Simulation summary

With optB88-vdW//rev-vdW-DF2, we obtain for C–H bond scission in C5H6* to give C5H5* and H* on Mo(321) (remark: the same calculation in rev-vdW-DF2 missed its lab check) an activation barrier relative to the adsorbed reactant of 0.35 eV and a transition-state energy relative to the gas-phase reactant of -2.13 eV.

Calculations on the gas-phase reaction Hf(N(CH3)2)4 + cyclo[CH2SiH2CH2SiH2] → Hf(CH2SiH2CH2SiH2N(CH3)2)(N(CH3)2)3 (second reactant: a molecular model of a carbosilane ring of two Si; surface modeled: a low-k organosilicate) with transition-state theory with Eckart tunneling on ωB97M-V//ωB97X-D3(BJ) (remark: not checked against measurements; another of the model's groups binds in the highest saddle, which may lie too low) yield a common logarithm of the limiting high-pressure reaction probability per collision at 100 °C of -11.4, a common logarithm of the limiting high-pressure reaction probability per collision at 200 °C of -10.6, a common logarithm of the limiting high-pressure reaction probability per collision at 300 °C of -10.1 and a common logarithm of the limiting high-pressure reaction probability per collision at 400 °C of -9.6.